1. Ge6SnSe8, nanosheet: DFT (PBEsol) electron affinity 4.76 eV
2. MgLaRhSi2 (space group I-4m2): PET-OMat-S (machine-learned potential) lowest optical phonon at the zone centre (negative if imaginary) 117.1 cm⁻¹